Calculated properties

1. LuAuCd in P-62m: r2SCAN computed band gap 0.0 eV
2. K4Li2Hg2S5 in Fmm2: r2SCAN+rVV10 heat of formation -1.0 eV atom⁻¹
3. tetragonal ZnPtIrMn in P4mm: r2SCAN highest magnetic moment on any atom 3.67 μ_B, Js 0.00 T, unsigned degree of spin polarisation at EF 0.0 %, FM stabilisation energy against the most favourable competing order -69 meV per magnetic atom
4. Cs2Rb7I9 in Fmmm: PBE computed band gap 3.8 eV
5. tetragonal CdMgSiS₄ in I4̄: HSEsol computed band gap 3.9 eV
6. rhombohedral GaNaCs₂F₆ in R3̄m: r2SCAN mean atomic volume 17 Å³ per atom
7. orthorhombic Mn₂Ti₃Si₃ in Cmcm: r2SCAN mean atomic volume 14 Å³ per atom
8. orthorhombic Sn₄In₃Sc₃ in Amm2: r2SCAN mean atomic volume 23 Å³ per atom
9. monoclinic Au₂LiI₃ in C2/m: r2SCAN+rVV10 net magnetization 0.0 μB/atom
10. tetragonal BiPt₂Gd₂Sb in P4̄m2: r2SCAN ρ 11.50 g/cm^3, energy above the convex hull of competing phases 2 meV atom⁻¹, atomisation energy per atom 5.25 eV atom⁻¹, Fermi-level density of states 0.00 per eV per atom
11. tetragonal SnIn₂MnP₄ in I4̄: r2SCAN ρ 4.42 g/cm^3, energy above the convex hull of competing phases 42 meV atom⁻¹, atomisation energy per atom 3.42 eV atom⁻¹
12. CuCl-IV: r2SCAN net magnetization 0.0 μB/atom